Calculated properties

Within HSE06 (partly with r2SCAN force constants) + T-matrix and Boltzmann transport, the point defect Y_Ga in α-Ga2O3 (neutral defects, 1 × 10²⁰ cm⁻³, directionally averaged) (remark: the same calculation in r2SCAN missed its lab check) is found to have a phononic thermal conductivity k_ph at 200 K of 21.0 W/(m·K), a phononic thermal conductivity k_ph at 400 K of 9.77 W/(m·K) and a phononic thermal conductivity k_ph at 600 K of 6.57 W/(m·K).
Within HSE06 (partly with r2SCAN force constants) + T-matrix and Boltzmann transport, H on C's site in 3C-SiC [F-43m] (charge +3, no free-carrier scattering, 1e20 defects/cm³) (remark: the same calculation in r2SCAN missed its lab check on dopants that give free carriers; the defect's scattering is probably a little low; from a small supercell, whose images affect the defect strongly; rough, as an atom is too loosely held to be harmonic) is found to have a phononic thermal conductivity k_ph at 200 K of 242 W/(m·K), a phononic thermal conductivity k_ph at 400 K of 154 W/(m·K) and a phononic thermal conductivity k_ph at 600 K of 115 W/(m·K).
Na on Ga's site in zinc-blende GaP [F-43m] (charge -2, no free-carrier scattering, 1e20 defects/cm³) was studied in HSE06 (partly with r2SCAN force constants) + T-matrix and Boltzmann transport (remark: the same calculation in r2SCAN missed its lab check on dopants that give free carriers; the defect's scattering is probably a little low), where its phononic thermal conductivity k_ph at 200 K equals 50.5 W/(m·K), its phononic thermal conductivity k_ph at 400 K equals 28.6 W/(m·K) and its phononic thermal conductivity k_ph at 600 K equals 20.6 W/(m·K).
Within PBEsol (partly with r2SCAN force constants) + T-matrix and Boltzmann transport, the point defect Na_Ga in α-GaN (q = -2, defect density 1×10²⁰ cm⁻³, without phonon-carrier scattering, orientational average) (remark: the same calculation in r2SCAN missed its lab check on dopants that give free carriers; the defect's scattering is probably a little low) is found to have a phononic thermal conductivity k_ph at 200 K of 184 W/(m·K), a phononic thermal conductivity k_ph at 400 K of 99.1 W/(m·K) and a phononic thermal conductivity k_ph at 600 K of 69.2 W/(m·K).
Within r2SCAN + T-matrix and Boltzmann transport, the point defect Au_Si in beta-Si3N4 (charge state -3, off-center Au, free-carrier scattering neglected, defect concentration 1×10²⁰ cm⁻³, directionally averaged) (remark: this method missed its lab check on dopants that give free carriers; the defect's scattering is probably a little low; this method makes the pure crystal's conductivity far too high) is found to have a phononic thermal conductivity k_ph at 200 K of 45.8 W/(m·K), a phononic thermal conductivity k_ph at 400 K of 35.1 W/(m·K) and a phononic thermal conductivity k_ph at 600 K of 28.9 W/(m·K).
The point defect Hf_Be in bromellite (BeO) (q = +2, defect density 1×10²⁰ cm⁻³, without phonon-carrier scattering, orientational average) was studied in r2SCAN + T-matrix and Boltzmann transport (remark: this method missed its lab check on dopants that give free carriers; the defect's scattering is probably a little low; rough, as an atom is too loosely held to be harmonic), where its phononic thermal conductivity k_ph at 200 K equals 126 W/(m·K), its phononic thermal conductivity k_ph at 400 K equals 106 W/(m·K) and its phononic thermal conductivity k_ph at 600 K equals 80.4 W/(m·K).
Within r2SCAN + T-matrix and Boltzmann transport, the point defect C_O in m-HfO2 (threefold-coordinated O site, -2 charge state, free-carrier scattering neglected, defect concentration 1×10²⁰ cm⁻³, directionally averaged) (remark: this method missed its lab check on dopants that give free carriers; the defect's scattering is probably a little low; the host's anharmonic force constants fit less well than usual) is found to have a phononic thermal conductivity k_ph at 200 K of 16.7 W/(m·K), a phononic thermal conductivity k_ph at 400 K of 8.45 W/(m·K) and a phononic thermal conductivity k_ph at 600 K of 5.87 W/(m·K).
The point defect Sb_C in diamond (C) (uncharged, spin moment 1 μ_B per defect, 1e20 defects per cm³) was studied in r2SCAN + T-matrix and Boltzmann transport (remark: this method missed its lab check; leaves out scattering by the defect's spin or reorientation; rough, as its electronic state depends on the k-points; the force constants are rough; sensitive to a small gap between the defect's levels), where its phononic thermal conductivity k_ph at 200 K equals 553 W/(m·K), its phononic thermal conductivity k_ph at 400 K equals 373 W/(m·K) and its phononic thermal conductivity k_ph at 600 K equals 346 W/(m·K).